Formula, Space group, Case, Functional, Result
Ti3Ir3GeSi2, P-62m, -, GGA-PBE, crystal density 10.42 g/cm3; ⟨d_NN⟩ 2.510 angstrom; unit cell dimension a 6.324 angstrom; c lattice constant 3.905 angstrom; average distance from the Ir site to its 12 nearest neighbors 2.779 angstrom
cubic Au6AsPO8, "P23, #195", in the Ag6AsPO8 lattice, LDA, computed band-gap energy 0.00 eV